Simulation summary

At the r²SCAN level, SrMg8Ag4 (I4/mmm, #139) shows an electrons per atom (filled shells, Ag 4d) of 9.9 and a band centre from the Fermi level (filled shells, Ag 4d) of -5.21 eV.